First-principles data

Q: What does r²SCAN give for neutral aluminum on the chromium site in silver chromium aluminum sulfide AgCr4AlS8 (space group F-43m, no. 216) (28-atom cell, μ_i = μ_i(pure element)) (remark: not the ground state)?
A: The formation energy is -0.38 eV.

Q: What does r²SCAN give for a neutral Al vacancy (9-fold site) in RhAl5 (space group I4/mcm) (48-atom cell, Al-rich)?
A: The formation energy is 1.45 eV.

Q: What does r²SCAN give for a neutral P vacancy (site 1 of 7) in Ta3W2Mo2P7 (space group P3m1) (42-atom cell, from the pure elements)?
A: The formation energy is 3.44 eV.

Task: estimate the optPBE-vdW result for a neutral Ta vacancy in ZrTaSi (space group P4/nmm) (24-atom cell, from the pure elements) (remark: doubtful: it includes the strain energy of another functional's geometry).
Answer: formation energy 1.84 eV

Q: What does PET-OMat-S (machine-learned potential) give for a neutral Sc vacancy (6-fold site) in Sc5NCl8 (space group C2/m) (28-atom cell, from the pure elements)?
A: The formation energy is 1.84 eV.

Q: What does r²SCAN give for neutral interstitial oxygen in vanadium gallium oxide VGa2O4 (space group Imma, no. 74) (28-atom cell, μ_i = μ_i(pure element))?
A: The formation energy is -0.70 eV.

Q: What does N12 give for a neutral chlorine vacancy in Ba3InSe4Cl (space group I4/mcm, no. 140) (36-atom cell, μ_i = μ_i(pure element)) (remark: doubtful: it includes the strain energy of another functional's geometry)?
A: The formation energy is 3.86 eV.

Q: What does rVV10 give for a neutral lithium interstitial in PbGe2Br6 (space group R-3m, no. 166) (36-atom cell, μ_i = μ_i(pure element))?
A: The formation energy is -0.73 eV.